- ordered W₀.₂₅Mo₀.₇₅N [P-3m1, no. 164], Ti-on-W substitution (Ti_W), substituted fraction x = 1/4: RPBE density of states within about 0.4 eV of the Fermi level 0.410 states/eV per atom